Calculated properties

hexagonal La2O3 (P-3m1), Fe on La's site, charge 0, spin 5/2, about C3v symmetry, nucleus: La with 7 O at 2.33 to 2.74 Å, 3.36 Å from the atom with the most spin, mean of 3 alike / DFT-HSE06 (remark: hardly checked against measurements for such a metal; the isotropic part lacks core polarization) / smallest-magnitude principal value of the HFC tensor A(¹³⁹La) 4.89 MHz / intermediate-magnitude principal value of the ¹³⁹La hyperfine tensor 5.04 MHz / largest-magnitude principal value of the ¹³⁹La hyperfine tensor 7.02 MHz